Simulation summary

HSE06 on r2SCAN geometries gives an O atom (bonded to 1 In, 1 Ga and 1 Zn at 1.81 to 2.12 Å) in a-InGaZnO$_{4}$ (cooling rate 270 K/ps) (quenched, defect-free, sample ID 2) (remark: such values missed their lab check; a learned potential made the glass) a ¹⁷O quadrupole coupling constant (C_Q) of 5.49 MHz.